* BaScCuSe3 in P21/m, (010) surface, 4.0 Å film: AM05 ionization energy 5.0 eV
* tetragonal Hf2ZrAgN in #123, neutral interstitial B atom (B_i), 30-atom cell: r2SCAN+SOC density of states within about 0.4 eV of the Fermi level 0.446 states/eV per atom
* RbTlS in P3m1, (11-20) surface, 6.4 Å film: r2SCAN+D3(BJ)-ATM ionization energy 4.0 eV
* MoRuNi, (010) film, about 8 Å thick (on the ordered crystal's own axes): HSE06 theoretical band gap 0.0 eV
* Ca2Pd3Au in R-3m, neutral H interstitial, 24-atom cell, from the pure elements: r2SCAN+rVV10+SOC (remark: doubtful: it includes the strain energy of another functional's geometry) formation energy 0.0 eV
* β-MoB2 in R-3m, Cd substituting for Mo, 1 in 8: r2SCAN lattice constant a 3.026 Å, lattice constant c 21.22 Å, mean distance from the doped site to its 10 nearest neighbours 2.467 Å, change in volume per atom 2.506 %
* Ti2Ni-type Hf2Rh: MS-B86bl density of states within about 0.4 eV of the Fermi level 0.875 states/eV per atom
* trigonal Hf9Zr13Ta2N24 in #157, close pair: SevenNet-0 (machine-learned potential) interaction energy of the pair (negative for attraction) 0.162 eV
* monoclinic InAl4As2Sb3 in #8: M05-2X median energy of the optical transitions 6.438 eV
* hexagonal Zr4RuAlC2 in #187, (11-20)-oriented surface, 8.1 Å film: MS1 work function 3.0 eV
* CaGeO3 wollastonite in #2, substitutional Mn impurity at the Ge site (MnGe) (site 2 of 3), 1 in 6: WC net spin moment of the cell 3 μB, largest spin moment on one atom 2.500 μB
* orthorhombic Nb11W in #71: vdW-DF3-opt1 density of states within about 0.4 eV of the Fermi level 1.332 states/eV per atom
* orthorhombic Ba3Sr3Mg3Zn2HgN3 in #47: LDA theoretical band gap 0.0 eV
* trigonal Al3BN2P2 in #156, (11-20)-oriented surface, 6.6 Å film: vdW-DF-cx theoretical smallest direct gap 1.615 eV
* tetragonal CoNi2Cu2Al5 in #99: PBEsol net magnetic moment 0.0 μB/atom
* tetragonal Rb2NbO3F in #107: HSE06 volume 17 Å³/atom